{"formula": "NaH", "sg": "I4/mmm", "case": "Ba substituting for Na, under +1% of biaxial strain in the (001) plane, 1 in 16", "xc": "DFT-r2SCAN", "largest spin moment on one atom [μB]": 0.070}
{"formula": "monoclinic ordered InSb0.4As0.6", "sg": "C2, #5", "xc": "DFT-PBEsol", "volume [Å³ per atom]": 30.7}
{"formula": "rhombohedral InGaAsBi", "sg": "R3m, #160", "xc": "DFT-PBE", "formation energy [eV per atom]": -0.13}
{"formula": "orthorhombic Sr3GaP3", "sg": "Cmce, #64", "case": "neutral vacancy on the Sr sublattice (7-fold site), 28-site supercell", "xc": "HSEsol", "remark": "doubtful", "net spin moment of the cell [μB]": 0.500, "largest spin moment on one atom [μB]": 0.061}
{"formula": "hexagonal ordered W0.5Mo0.5N", "sg": "P63/mmc, #194", "case": "neutral Mo-on-W antisite defect, 32-site supercell", "xc": "DFT (LDA)", "density of states within about 0.4 eV of the Fermi level [states/eV per atom]": 0.408}
{"formula": "trigonal Ga3AsSb2", "sg": "P3m1, #156", "case": "(11-20) slab, 8.6 Å thick layer", "xc": "r2SCAN+D4", "electron affinity [eV]": 3.99}
{"formula": "orthorhombic TiPtSiGe", "sg": "Pmn21, #31", "xc": "PET-OMAD-S (machine-learned potential)", "bulk modulus [GPa]": 146}
{"formula": "rhombohedral BiSbTe3", "sg": "R-3m, #166", "case": "two-dimensional crystal, layer count 1", "xc": "DFT (LDA)", "cleavage energy [J/m²]": 0.41}
{"formula": "orthorhombic Al4NAs2P", "sg": "Pmm2, #25", "xc": "DFT-HSE06", "calculated band gap [eV]": 1.48}
{"formula": "Y9Sc2InN12", "sg": "C2/m", "case": "neutral Sc-on-Y antisite (site 2 of 4), 24-atom cell", "xc": "DFT-PBE", "mean outward shift of the defect site's first shell of neighbours [Å]": -0.067, "largest shift of a host atom [Å]": 0.105}
{"formula": "BaH2", "sg": "Pnma", "case": "(001) surface, 15.5 Å film", "xc": "DFT-PBE", "ionization energy [eV]": 3.68}
{"formula": "Fe2CoNi", "sg": "I4/mmm", "xc": "SevenNet-l3i5 (machine-learned potential)", "formation energy [eV per atom]": -0.08}
{"formula": "trigonal HfNbN2", "sg": "P3m1, #156", "case": "neutral vacancy on the Hf sublattice, 36-site supercell", "xc": "DFT-PBE", "density of states within about 0.4 eV of the Fermi level [states/eV per atom]": 0.288}
{"formula": "tetragonal ordered CsIn0.5Al0.5Br2Cl", "sg": "I4/mmm, #139", "xc": "DFT-PBE", "electron effective mass [electron masses]": 0.38}
{"formula": "rhombohedral VGe2As", "sg": "R3m, #160", "case": "two-dimensional crystal, layer count 1", "xc": "DFT (LDA)", "work function [eV]": 4.72}
{"formula": "cubic NaTh3", "sg": "Pm-3m, #221", "case": "(1 1 1) slab, 5.7 Å thick layer", "xc": "DFT-r2SCAN", "work function [eV]": 3.47}